Calculated properties

* monoclinic Li2Cu2In8AsP3S8 (Pm, no. 6): PET-OMat-S (machine-learned potential) enthalpy of formation -0.54 eV atom⁻¹
* tetragonal V8Ga2PbSi (I4/mmm, no. 139): PET-OMAD-S (machine-learned potential) enthalpy of formation -0.08 eV atom⁻¹
* BaSr3Zn3F14 (P31m): SevenNet-0+D3(BJ) (machine-learned potential) enthalpy of formation -3.24 eV atom⁻¹
* orthorhombic ordered AgTe0.5S0.5 (Cmc2_1, no. 36): DFT (PBEsol) enthalpy of formation 0.01 eV atom⁻¹
* tetragonal AgMn2AsTe4 (I-42m, no. 121): TM (remark: not the ground state; doubtful: it includes the strain energy of another functional's geometry) enthalpy of formation 0.10 eV atom⁻¹
* La3CoAl3Si2 (P-62m): SCAN+rVV10 (remark: doubtful: it includes the strain energy of another functional's geometry) enthalpy of formation -0.60 eV atom⁻¹
* hexagonal La3CuGeS7 (P6_3, no. 173): SevenNet-0 (machine-learned potential) enthalpy of formation -1.57 eV atom⁻¹
* monoclinic Sc2AlNbO7 (Cm, no. 8): r²SCAN+rVV10 enthalpy of formation -3.44 eV atom⁻¹
* orthorhombic Sr3LiPd3 (Cmcm, no. 63): hybrid DFT (HSE06) enthalpy of formation -0.63 eV atom⁻¹
* GeO (Imm2): hybrid DFT (HSE06) (remark: doubtful: it includes the strain energy of another functional's geometry) enthalpy of formation -1.07 eV atom⁻¹ [expt.: GeO (amorphous): formation enthalpy = -60.8 kcal/mol (Knudsen mass spectrometry)]
* monoclinic TiMnS4 (P2/m, no. 10), free-standing 2D crystal, 1L nanosheet: r²SCAN+rVV10 enthalpy of formation -1.15 eV atom⁻¹
* Ca4Ag2Ga (R-3m): SevenNet-0 (machine-learned potential) enthalpy of formation -0.34 eV atom⁻¹
* monoclinic Mn2Ti3O8 (C2/m, no. 12): DFT (PBEsol) (remark: not the ground state) enthalpy of formation -2.59 eV atom⁻¹
* Li3NbO4 (Pmn21): hybrid DFT (HSE06) enthalpy of formation -2.55 eV atom⁻¹
* LaSc3I4Br4 (Cm): vdW-DF-C09 enthalpy of formation -1.85 eV atom⁻¹
* rhombohedral Ni3Zn3Ga (R-3m, no. 166): MACE-MPA-0 (machine-learned potential) enthalpy of formation -0.26 eV atom⁻¹